First-principles data

r²SCAN ΔSCF on r²SCAN+rVV10 geometries predicts that a C atom (in C9H17N2Zr; bonded to 3 H and N; one of 4 alike) of reacted ZrCp(NMe2)3 (split into C9H17N2Zr (on O and Zn) and C2H6N (on Ga)) on clean a-InGaZnO$_{4}$ slab (coverage 0.86 per nm²) (remark: its lab check passed, but had no case like this; one small patch, and a learned potential made the glass; other products may be lower) has a core-level C 1s binding energy (from the vacuum level of the adsorbate-free surface, calibrated to one measured line) of 291.61 eV.